Computed values

formula	space group	case	functional	result
Ho2MgGe2	P4/mbm	-	DFT-r2SCAN	nearest-neighbour Ge–Ge distance 2.51 Å; NN Mg–Ge separation 2.86 Å; NN Ho–Ge separation 2.92 Å
CaY3Zn4	P4/mmm	-	DFT-r2SCAN	shear modulus 38.1 GPa; Young's modulus 93.6 GPa; negative ratio of transverse to axial strain 0.23; D_calc 5.14 g/cc; inverse volume compressibility 57.8 GPa; universal elastic anisotropy (AU) 0.44
SrAu3Zn	I4mm	-	DFT-r2SCAN	imaginary part of the interband dielectric function at 3 eV 5.2; imaginary part of the interband dielectric function at 5 eV 4.5
Ca3Cu2Zn	P4/mmm	-	DFT-r2SCAN	atomic volume 22.8 A^3/atom
Ca3Cu4Sb4	P-3m1	-	DFT-r2SCAN	mean Ca Bader volume 14.5 Å³; mean Cu Bader volume 18.4 Å³; mean Sb Bader volume 34.7 Å³
CaInAlS4	Cmcm	-	DFT-r2SCAN	atomic volume 24.2 A^3/atom
Rb3PdBr6	P21/c	-	r²SCAN+rVV10	Bader partial charge averaged over Rb sites 0.85 e; Bader partial charge averaged over Pd sites 0.72 e; Bader partial charge averaged over Br sites -0.54 e
Ti4AuZn	P4/mmm	-	DFT-r2SCAN	shear modulus 62.0 GPa; Young's modulus 161 GPa; negative ratio of transverse to axial strain 0.30; D_calc 7.61 g/cc; inverse volume compressibility 134 GPa; universal elastic anisotropy (AU) 2.8
magnesium metastannate (MgSnO3)	Pnma	-	r²SCAN shifted to the HSE06 gap	direct optical absorption onset E_onset at 1 μm⁻¹ 4.09 eV; calculated excess of the optical onset over the energy gap 0.10 eV; direct optical absorption onset E_onset at 10 μm⁻¹ 4.96 eV; 589 nm absorption coefficient due to k-conserving transitions 0.00 per μm; η_max of an ideal 0.5 μm thick solar cell (direct transitions only) 0.0 %
C15H12F2O2	P-1	-	r²SCAN+rVV10	Pugh's ductility index (B/G) 2.97; longitudinal speed of sound 3.53 km/s; transverse elastic wave velocity vt 1.70 km/s; mean sound speed 1.92 km/s; Debye temperature (ΘD) 269 K; κ_min 0.86 W m⁻¹ K⁻¹
Li14Cu2S9	P-3	-	DFT-r2SCAN	formation energy -1.26 eV atom⁻¹
AgTa3S6	P63/mcm	-	DFT-r2SCAN	imaginary part of the interband dielectric function at 0.5 eV 3.6; imaginary part of the interband dielectric function at 0.75 eV 1.8; imaginary part of the interband dielectric function at 1 eV 1.5; imaginary part of the interband dielectric function at 1.25 eV 1.7; imaginary part of the interband dielectric function at 1.5 eV 1.8; imaginary part of the interband dielectric function at 2 eV 1.5
GaSnF5	Immm	-	DFT-r2SCAN	energy above the hull (EAH) 73 meV per atom; cohesive energy 4.12 eV atom⁻¹; D_calc 4.28 g/cc; DFT+SOC formation energy -2.611 eV atom⁻¹
Sb4O2S3	P-1	121Sb Mössbauer spectrum	r²SCAN+rVV10	average isomer shift relative to InSb -4.18 mm/s
TlCdSbCl6	P312	-	r²SCAN with spin–orbit coupling	valence-band spin splitting Δv 0.00 meV; coefficient α of the SOC-induced valence-band spin splitting 0.06 eV Å; CB spin splitting 260 meV
K3MgV2F9	P-3m1	-	r²SCAN+U	atomic volume 13.6 A^3/atom